Computed values

cleavage of the Si-O bond of SiH2(SiH3)-OH, a cluster model of silicon, by H₂O in aqueous solution, 3 further explicit waters, in pure water, associative path by DLPNO-CCSD(T)/CBS//B3LYP-D4 plus ωB97M-V/SMD solvation (remark: this method missed its lab check; in ωB97M-V/SMD it lies below a neighboring minimum, so is no barrier from that side) => Gibbs energy of the first transition state relative to the separated reactants (Si-O forms and 2 H transfers, 25 °C) 105.2 kJ/mol, Gibbs energy of the second transition state relative to the separated reactants (Si-O breaks and 2 H transfers, 25 °C) 106.5 kJ/mol
alpha-Bi2Te3, iodine on the tellurium site, on the 3a site with 6 Bi neighbours at a mean 3.27 Å, in the growth that favours it most, with chemical potentials relative to the elements of -1.06 eV for I and -0.45 eV for Te by r²SCAN+rVV10 with HSE06 band edges (remark: not checked against measurements) => formation energy with Fermi level at valence band top (charge +1) 0.01 eV, formation energy with Fermi level in mid gap 0.43 eV
α-Al2O3 with a hydroxylated (0001) facet carrying terminal OH at 5.1 nm⁻² and bridged OH at 5.1 nm⁻², surface O atom (bonded to 3 Al; 2.5 Å below the adsorbate-free surface's top heavy atom) beside intact adsorbed aniline, coverage 0.73 per nm² by HSE06 ΔSCF on r²SCAN+rVV10 geometries (remark: at best metastable, as a reacted form is lower; a bond of the surface opens) => core-level O 1s binding energy (from the vacuum level of the adsorbate-free surface, calibrated to one measured line) 535.83 eV, core-level O 1s binding-energy shift (relative to the substrate's own line) -0.66 eV
wurtzite-phase Al0.67Sc0.33N (0001) layer between two grounded Ti-terminated TiN (111) contacts, 8 cation planes thick, ordered alloy with zigzag chains of the rarer cation, rock-salt TiN strained to fit the film, abrupt single-domain model, with Al in place of all the outermost cations at its top interface, polarized away from the top interface, at the interface that the polarization points toward by r²SCAN+rVV10 (remark: not checked against measurements; the electrode is strained by up to 5.6%) => distance from the film's outermost cations to the electrode's first plane 2.61 Å, buckling of the electrode's first plane 0.21 Å, Bader charge of the nearer half of the electrode -0.07 e/nm², mean Bader charge of the film's outermost N -2.23 e, greatest height of the film's N beyond its outermost cations -0.52 Å
hydroxylated (-111) surface of monoclinic ZrO2 with 4.5 bridging OH groups per nm², C atom (bonded to N and 2 C; C-N 1.35 Å, C-C 1.40 to 1.41 Å) of intact adsorbed benzotriazole, coverage 0.75 per nm² by PBEsol ΔSCF on r²SCAN+rVV10 geometries (remark: its lab check passed, but had no case like this; at best metastable, as a reacted form is lower; a bond of the surface opens) => core-level C 1s binding energy (from the vacuum level of the adsorbate-free surface, calibrated to one measured line) 290.98 eV
3C-SiC (space group F-43m), N on C's site next to a vacancy of Si, in its lowest form at each charge by DD-r²SCAN (remark: the spin is unsure; not checked against measurements) => relaxation volume (charge -1, Fermi level at the valence band top) -0.3 Å³, relaxation volume (charge -1, Fermi level at the conduction band bottom) 0.0 Å³, slope of the formation energy with tensile biaxial strain in the (001) plane (charge -1, Fermi level at the valence band top) 5 meV/%, slope of the formation energy with tensile strain under uniaxial stress along [110] (charge -1, Fermi level at the valence band top, minimum over orientations) -31 meV/%, slope of the formation energy with tensile strain under uniaxial stress along [110] (charge -1, Fermi level at the valence band top, maximum over orientations) 37 meV/%
elementary step CH2CCH* → CHCCH* + H* at the Al/Ru-terminated (110) surface of RuAl by optB88-vdW//rev-vdW-DF2 (remark: the same calculation in rev-vdW-DF2 missed its lab check) => activation barrier from the adsorbed reactant 0.80 eV
zircon (ZrSiO4), phosphorus–phosphorus complex (P_{Si}–P_{Si}), charge +1, spin 1/2, about Cs symmetry, nucleus: O with 1 Si at 1.61 Å and 2 Zr at 2.18 to 2.21 Å, 2.18 Å from the atom with the most spin by DD-PBE0 on HSE06 geometries (remark: this charge is never the stable one) => isotropic ¹⁷O hyperfine coupling a 6.16 MHz, axial ¹⁷O hyperfine coupling b (A∥ = a + 2b) -2.11 MHz, net spin on the atom (in its Voronoi cell) 0.041 electrons
low-cristobalite SiO2(101) carrying 4.9 single (Q³) SiOH groups per 100 Å², reaction O-SiH2(NMe2)* + H2O → O-SiH2(OH)* + HNMe2 (co-reactant's ligand exchange; following O-H* + SiH2(NMe2)2 → O-SiH2(NMe2)* + HNMe2; the grafted Si is bonded to one O of the surface), 1.63 nm² cell by r²SCAN+rVV10 (remark: not checked against measurements) => adsorption energy before reaction (negative if bound) -0.71 eV, reaction energy (from the separated reactants to the separated products) -0.08 eV, reaction energy (from the separated reactants to the separated products, at the best site found) -0.47 eV, reaction energy (from the separated reactants to the adsorbed products, before desorption) -0.80 eV, desorption energy of the gaseous product 0.72 eV
GaAlAs2:Mg (P-4m2, [Mg] = 3.4×10²⁰ cm⁻³, 3.12% of Ga sites), ordered alloy, periodic array of neutral dopants, at the undoped r2SCAN lattice, no spin-orbit coupling by r²SCAN (remark: the same calculation in HSE06 missed its lab check) => computed change in the band gap on doping (between the host-like band edges) 0.010 eV
3.12 cat.% La + 3.12 cat.% Sc co-doped tetragonal ZrO2 (P42/nmc) with compensating O vacancies on 1.56% of O sites, stress-free, one quasi-random Zr30LaScO63 cell by PBEsol (remark: not checked against measurements) => shortest edge of the pseudocubic cell 5.089 Å, middle edge of the pseudocubic cell 5.092 Å, longest edge of the pseudocubic cell 5.175 Å
prereaction complex for the ligand exchange WH(CH3)5(g) + AlH3(g) → WH2(CH3)4(g) + AlH2(CH3)(g), singlet by ωB97X-D3(BJ) => W-C distance (bond that the reaction breaks) 2.21 Å, W-C Mayer bond order (bond that the reaction breaks) 1.02, Al-H distance (bond that the reaction breaks) 1.71 Å, Al-H Mayer bond order (bond that the reaction breaks) 0.40, W-H distance (bond that the reaction forms) 1.83 Å, W-H Mayer bond order (bond that the reaction forms) 0.52
rutile GeO2, copper on the germanium site, charge -2, spin 1/2, about C2h symmetry, nucleus: O with 3 Ge at 1.87 to 1.90 Å, 4.44 Å from the atom with the most spin, mean of 4 alike by r²SCAN on HSE06 geometries (remark: in a test radical the isotropic part was over 25% off the all-electron value) => isotropic ¹⁷O hyperfine coupling a -1.63 MHz, axial ¹⁷O hyperfine coupling b (A∥ = a + 2b) -0.75 MHz
H* transfer to an acac ligand of Ir(acac)2* giving Ir(acac)* + Hacac* on Ir(211), Hacac: acetylacetone (enol), acac: acetylacetonate by optB88-vdW//rev-vdW-DF2 (remark: the same calculation in rev-vdW-DF2 missed its lab check; the saddle is only one stage's, and another may be higher; the barrier may be far too high, as the path may not begin at the reactant's lowest pose; DFT didn't follow the whole path) => activation barrier from the separately adsorbed reactants 1.61 eV
gaseous ZnH(SH), name: hydrido(sulfanyl)zinc by G0W0@ωB97X-D3(BJ)//ωB97X-D3(BJ) => binding energy of occupied level 1 (counted from the highest, with levels of like energy grouped) 9.8 eV
dissociation of adsorbed MoO2I2 into adsorbed MoOI2 and O on NH-precovered Mo(110) (10.7 NH per nm²), 1.12 nm² cell by RPBE//rev-vdW-DF2 (remark: the layer rearranges into a higher form than its reference, and a lower one may exist; the saddle has no imaginary mode on a rigid slab) => activation barrier from the adsorbed reactant 0.40 eV